Q: What does DD-r2SCANH+SOC give for silicon on the selenium site (Si$_\text{Se}$) in cinnabar-type HgSe (1-in-12 replacement)?
A: The theoretical widest gap near the Fermi level is 0.514 eV and the theoretical gap between filled and empty levels is 0.452 eV.
In experiments on undoped HgSe (F-43m), the band gap is 0.0 eV (zero-gap material).

Q: What does MACE-MPA-0 (machine-learned potential) give for platinum on the cobalt site (Pt$_\text{Co}$) in Fe$_7$Co (Fmmm) (1-in-4 replacement)?
A: The substitution energy is -0.36 eV.

Q: What does r2SCAN+SOC give for neutral antisite tin on the arsenic sublattice (Sn$_\text{As}$) in Ta$_4$SnC$_2$As (P$\bar{6}$m2) (32 atoms per supercell, pure elements as reference)?
A: The formation energy is 2.07 eV.

Q: What does DFT-PBEsol give for molybdenum on the magnesium site (Mo$_\text{Mg}$) in AlB2-type MgB$_2$ (1-in-8 replacement)?
A: The substitution energy is -0.89 eV.